DFT results

When the reaction Si3H8* → SiH3SiH2SiH2* + H* on Si-terminated CoSi2(111) precovered with 6.3 CH2CHCH2 per nm² (1.12 nm² cell) is calculated with harmonic transition-state theory on rev-vdW-DF2 (remark: this method missed its lab check on clean surfaces' barriers; the surface itself rearranges; the layer rearranges into a higher form than its reference, and a lower one may exist; an adsorbed state may be short-lived; the barrier may be too high, as the path starts above the reactants' lowest state; the search may have missed a lower arrangement of the layer; a lower path may have been missed; only an estimate, as no saddle converged), the log10 of the backward rate constant in site⁻¹ s⁻¹ at 300 °C and unit coverages is 10.6. We ran harmonic transition-state theory on rev-vdW-DF2 on the elementary step OH* + * → H* + O* on Ru(10-15) with 8.9 O/nm² pre-adsorbed (1.35 nm² surface supercell) (remark: this method missed its lab check on clean surfaces' barriers; the layer rearranges into a higher form than its reference, and a lower one may exist; the barrier may be too high, as the path starts above the reactants' lowest state; the search may have missed a lower arrangement of the layer) and found that its log10 of the backward rate constant in site⁻¹ s⁻¹ at 300 °C and unit coverages is 7.7. We ran harmonic transition-state theory on RPBE//rev-vdW-DF2 on adsorbed SiH2I2 → adsorbed SiHI2 + adsorbed H on Co/Si-terminated CoSi(100) bearing 1.3 iPr-amd ligands per nm² (1.56 nm² cell, iPr-amd: N,N'-diisopropylacetamidinate) (remark: a bond is so stretched that an adsorbate may be little more than its pieces) and found that its log10 of the backward rate constant in site⁻¹ s⁻¹ at 300 °C and unit coverages is 6.9. We ran harmonic transition-state theory on RPBE//rev-vdW-DF2 on the reaction Mo(C6H6)2* → Mo(cyclo[CCHCHCHCHCH])(C6H6)* + H* on Si-terminated tetragonal MoSi2(112) (remark: the barrier may be too low, as DFT didn't follow the whole path; the barrier may be far too high, as the top wasn't joined to the reactant; no saddle, as the path falls straight to the products) and found that its log10 of the backward rate constant in site⁻¹ s⁻¹ at 300 °C and unit coverages is -9.4 and its common logarithm of the reaction probability per molecule striking the surface from the gas at 300 °C is -11.1. We ran harmonic transition-state theory on RPBE//rev-vdW-DF2 on bond scission SiH2I2* → SiH2I* + I* on Ru/Si-terminated CsCl-structure RuSi(110) bearing 6.2 coadsorbed CO per nm² (0.97 nm² surface supercell) (remark: the saddle has no imaginary mode on a rigid slab) and found that its log10 of the backward rate constant in site⁻¹ s⁻¹ at 300 °C and unit coverages is -6.9 and its log10 of the unblocked reaction probability per gas-surface encounter at 300 °C (no blocking by the layer) is -22.7. When dissociation of adsorbed Si3H8 into adsorbed SiH3SiHSiH3 and adsorbed H on Ni-terminated δ-Ni2Si(100), axes ordered b < a < c, at a PF3 precoverage of 2.9 nm⁻² (1.05 nm² surface supercell) is calculated with harmonic transition-state theory on r2SCAN+rVV10//rev-vdW-DF2 (remark: the same calculation in rev-vdW-DF2 missed its lab check on clean surfaces' barriers; the layer rearranges into a higher form than its reference, and a lower one may exist; an adsorbate has partly split), the log10 of the backward rate constant in site⁻¹ s⁻¹ at 300 °C and unit coverages is 8.1. We ran harmonic transition-state theory on optB88-vdW//rev-vdW-DF2 on the reaction CuI* + Al* → AlI* + Cu* on Al-terminated θ-CuAl2(001) precovered with 15.7 Al per nm² (1.46 nm² surface supercell) (remark: the same calculation in rev-vdW-DF2 missed its lab check on clean surfaces' barriers; the surface itself rearranges; an adsorbed state may be short-lived; the barrier may be too low, as DFT didn't follow the whole path; DFT didn't follow the whole path) and found that its log10 of the backward rate constant in site⁻¹ s⁻¹ at 300 °C and unit coverages is 7.3. We ran harmonic transition-state theory on RPBE//rev-vdW-DF2 on the reaction Al(C2H5)(EtCp)* → Al(C2H5)* + (EtCp)* on Al-terminated NiAl(100) (remark: no saddle, as the path falls straight to the products) and found that its log10 of the backward rate constant in site⁻¹ s⁻¹ at 300 °C and unit coverages is -0.9.